Calculated properties

- monoclinic HfZr5N5 (space group C2/m): MS-B86bl near-Fermi-level density of states (DOS, window half-width ≈ 0.4 eV) 0.368 states/eV per atom
- monoclinic Nb2AsP (space group Cm), +3% uniaxial deformation along [001]: LAK near-Fermi-level density of states (DOS, window half-width ≈ 0.4 eV) 0.240 states/eV per atom
- Sc3Ni2Cu (space group P-3m1), -0.8% biaxial strain in the (0001) plane: HSE06 near-Fermi-level density of states (DOS, window half-width ≈ 0.4 eV) 0.531 states/eV per atom, strain-induced change in total energy 1.215 meV atom⁻¹, average in-plane stress (tensile positive) -1.435 GPa
- BaSb5O8 (space group P4/m): HSE06 near-Fermi-level density of states (DOS, window half-width ≈ 0.4 eV) 0.143 states/eV per atom
- tetragonal Ti8AgPdZn2 (space group I4/mmm), -0.5% uniaxial deformation along [001]: HISS near-Fermi-level density of states (DOS, window half-width ≈ 0.4 eV) 0.385 states/eV per atom
- monoclinic Cu2SnTe3 (space group Cc), Cc configuration: r2SCAN near-Fermi-level density of states (DOS, window half-width ≈ 0.4 eV) 0.183 states/eV per atom, total energy with respect to the Imm2-ordered phase 1.199 meV atom⁻¹
- La2Y2PtCu3 (space group Cm): BEEF-vdW near-Fermi-level density of states (DOS, window half-width ≈ 0.4 eV) 0.914 states/eV per atom
- orthorhombic Al3In3P2N3Sb (space group Pmm2), under biaxial strain of +1% in the (100) plane, other dimensions fixed: r2SCAN near-Fermi-level density of states (DOS, window half-width ≈ 0.4 eV) 0.222 states/eV per atom, strain-induced change in total energy 2.335 meV atom⁻¹, average in-plane stress (tensile positive) 2.104 GPa
- rhombohedral Ge3Bi2Te6 (space group R3m), +1.5% uniaxial deformation along [11-20]: HSE06 near-Fermi-level density of states (DOS, window half-width ≈ 0.4 eV) 0.160 states/eV per atom
- orthorhombic NiPdZn10 (space group Imm2), +1.5% uniaxial deformation along [010]: PBEsol near-Fermi-level density of states (DOS, window half-width ≈ 0.4 eV) 0.285 states/eV per atom, strain-induced change in total energy 1.394 meV atom⁻¹, σ (uniaxial, tension positive) 2.150 GPa
- orthorhombic Ta6MoW4Fe (space group Imm2): PBEsol near-Fermi-level density of states (DOS, window half-width ≈ 0.4 eV) 0.602 states/eV per atom
- monoclinic BaAg2IrF8 (space group P2/m): LDA near-Fermi-level density of states (DOS, window half-width ≈ 0.4 eV) 0.591 states/eV per atom